Relaxed structures from a DFT study of the reaction CH4* → CH3* + H* on Si-terminated MnP-type RhSi(011) (axes b < a < c) precovered with 8.8 CH3 per nm²

They can include metastable forms and reference structures, such as a clean host or a free molecule. Learned potentials proposed many of the starting structures, and made any amorphous part.

A slab (C14H42Rh48Si48), relaxed in rev-vdW-DF2 with the first 48 atoms held:
152
Lattice="13.2151 0 0 -5.5688 11.9845 0 0 0 25" pbc="T T F"
Si 12.645 1.027 6
Si 5.431 1.414 6
Si 7.949 4.023 6
Si 0.735 4.41 6
Si 3.253 7.019 6
Si 9.255 7.406 6
Si -1.443 10.016 6
Si 4.559 10.403 6
Rh 10.353 0.718 6.726
Rh 1.421 2.201 6.726
Rh 5.657 3.714 6.726
Rh 9.94 5.197 6.726
Rh 0.961 6.71 6.726
Rh 5.244 8.194 6.726
Rh -3.735 9.707 6.726
Rh 0.548 11.19 6.726
Rh 3.475 0.243 6.992
Rh 7.711 1.756 6.992
Rh -1.221 3.239 6.992
Rh 3.015 4.752 6.992
Rh 7.298 6.235 6.992
Rh -1.681 7.748 6.992
Rh 2.602 9.231 6.992
Rh 6.838 10.744 6.992
Si 3.701 2.543 7.718
Si 9.702 2.93 7.718
Si -0.995 5.539 7.718
Si 5.006 5.926 7.718
Si 7.524 8.535 7.718
Si 0.31 8.922 7.718
Si 2.828 11.531 7.718
Si -4.386 11.918 7.718
Si 0.161 2.173 8.795
Si 6.162 2.559 8.795
Si 8.68 5.169 8.795
Si 1.466 5.556 8.795
Si 3.984 8.165 8.795
Si -3.23 8.552 8.795
Si -0.712 11.161 8.795
Si 5.289 11.548 8.795
Rh 6.848 0.35 9.521
Rh 11.084 1.863 9.521
Rh 2.152 3.346 9.521
Rh 6.388 4.859 9.521
Rh -2.544 6.343 9.521
Rh 1.692 7.856 9.521
Rh 5.975 9.339 9.521
Rh -3.004 10.852 9.521
Rh 4.226 1.38 9.707
Rh 8.436 2.933 9.713
Rh 8.039 7.374 9.737
Rh -0.474 4.386 9.77
Rh 3.735 5.912 9.753
Rh -0.931 8.961 9.758
Rh 3.36 10.378 9.762
Rh 7.56 11.908 9.752
Si 9.104 0.726 10.457
Si 1.941 1.067 10.475
Si 4.409 3.709 10.466
Si 10.455 4.07 10.49
Si -0.291 6.721 10.467
Si 5.76 7.062 10.483
Si 8.222 9.709 10.468
Si 1.1 10.082 10.478
Si 11.62 0.825 11.636
Si 0.94 3.38 11.633
Si 2.234 6.806 11.634
Si 4.778 9.378 11.638
Si 5.648 0.391 11.686
Si 6.926 3.765 11.669
Si 9.496 6.413 11.653
Si -2.489 9.769 11.688
Rh 3.306 0.132 12.173
Rh 7.673 1.559 12.159
Rh -1.712 7.556 12.176
Rh 2.89 4.579 12.305
Rh 7.2 6.055 12.285
Rh 2.488 9.068 12.336
Rh 6.712 10.595 12.323
Rh 0.69 1.122 12.437
Rh 4.966 2.591 12.393
Rh -1.337 3.082 12.361
Rh 9.213 4.134 12.437
Rh 0.3 5.601 12.426
Rh 4.531 7.103 12.443
Rh 8.771 8.587 12.394
Rh -0.27 10.078 12.447
Rh 4.111 11.6 12.418
Si 9.794 1.959 13.295
Si 2.744 2.228 13.28
Si 5.162 4.883 13.285
Si -1.969 5.343 13.282
Si 0.409 7.945 13.328
Si 6.552 8.24 13.3
Si -4.236 10.893 13.277
Si 1.831 11.304 13.276
C 2.024 5.063 14.234
C 8.038 5.485 14.211
C -0.58 2.631 14.338
H 8.534 4.476 14.322
H 0.91 5.216 14.313
C 3.264 8.585 14.298
C 5.876 11.142 14.251
H -0.125 1.619 14.45
H 3.752 7.582 14.403
C -0.995 10.583 14.419
H 4.758 11.169 14.357
H 8.751 6.246 14.537
H -1.301 11.633 14.526
H 11.809 0.143 14.553
H 0.19 3.355 14.61
H 2.479 5.982 14.613
H 4.007 9.332 14.583
H -1.845 9.924 14.614
H 2.202 4.245 14.936
H 7.224 5.412 14.929
H 2.46 8.581 15.035
H 6.189 10.4 14.986
H 11.828 2.678 15.072
H -0.203 10.381 15.136
C 9.614 1.981 15.2
C 2.796 2.052 15.185
C 5.154 4.75 15.192
C -2.086 5.476 15.185
C 0.301 7.817 15.232
C 6.555 8.193 15.214
C -4.125 10.78 15.182
C 1.864 11.458 15.176
H 3.265 1.08 15.391
H 8.534 1.93 15.401
H 6.744 0.261 15.52
H 5.793 3.929 15.55
H 4.128 4.547 15.514
H -2.421 6.483 15.472
H 6.838 7.187 15.539
H -0.771 7.799 15.467
H -3.983 9.739 15.51
H 2.878 11.731 15.488
H 1.797 2.044 15.645
H 9.987 2.918 15.631
H 10.427 4.753 15.617
H -1.096 5.308 15.634
H 0.761 6.91 15.643
H 7.296 8.886 15.633
H -5.069 11.152 15.608
H -3.308 11.378 15.597
H 10.108 1.147 15.718
H 3.412 2.81 15.682
H 5.461 5.683 15.687
H 5.574 8.425 15.652
H 1.606 10.521 15.686
H 0.727 8.682 15.756
